First-principles data

monoclinic ordered ZrTe0.25S0.25Se1.5 (space group No. 6)
functional: r²SCAN+D3(BJ)
average distance from Zr to its 6 nearest neighbors: 2.701 Å